Calculated properties

Crystal	Symmetry	System	Method	Theoretical lowest dipole-allowed excitonic transition energy (using the G_0W_0 gap) [eV]
hexagonal WBe3N4	P63mc	gap: G0W0	the Bethe-Salpeter equation (on r2SCAN's bands, from G0W0's gap)	4.45